First-principles data

substitutional La on the Ti site at the TiSi(010)/Si(110) interface, 1.59×10¹⁴ cm⁻² by DFT-r2SCAN (remark: the contact is strongly strained; a lone dopant may differ; an idealized interface; this method failed its lab check) => segregation energy (from the interior of TiSi) -3.11 eV
substitutional N at the SiO2/Si(111) interface, Si site, abrupt interface model, 1.95×10¹⁴ cm⁻² by DFT-HSE06 (remark: another sort of site lies lower; an idealized interface; this method failed its lab check) => segregation energy (from the interior of Si) -1.02 eV
In in place of Ge or Si at the interface of Si0.5Ge0.5 on Si(110), 1.19×10¹⁴ per cm² by DFT-HSE06 (remark: the alloy is an ordered stand-in) => segregation energy (from the interior of Si) -0.28 eV, segregation energy (from the interior of Si0.5Ge0.5) 0.02 eV, partition energy (inside Si0.5Ge0.5 less inside Si) -0.30 eV
selenium substituted for arsenic at the interface of AlAs grown on GaAs(001), 1.56×10¹⁴ cm⁻² by DFT-HSE06 => segregation energy (from the interior of GaAs) -0.10 eV, segregation energy (from the interior of AlAs) 0.05 eV, partition energy (inside AlAs less inside GaAs) -0.15 eV